{"formula": "monoclinic Al4TaNb3O16", "sg": "P2, monoclinic", "xc": "r2SCAN", "shear modulus G [GPa]": 99, "modulus of elasticity [GPa]": 259}
{"formula": "hexagonal ordered Zr0.75Ti0.25B2", "sg": "P6/mmm, hexagonal", "xc": "r2SCAN", "shear modulus G [GPa]": 243, "modulus of elasticity [GPa]": 548}